DFT results

- VTiO₄(100) (P4̄2₁m, #113), 9.1 Å film: PBEsol ⟨dNN⟩ 1.821 Å, height difference between the highest and lowest nuclei in the film 8.774 Å, smallest interatomic separation 1.737 Å
- Ga3AlN2As2 (P3m1), Sn substituting for Al, 1 in 4: AM05 D(E) averaged from about 0.4 eV below to about 0.4 eV above EF 0.129 states/eV per atom
- Ga₂Y(112̄0) (P6/mmm, #191), 6.3 Å film: PBE E_vac − EF 4.18 eV
- MgZnO2 (P4/mmm), (110) surface, 17.0 Å film: LDA CBM depth below vacuum 3.49 eV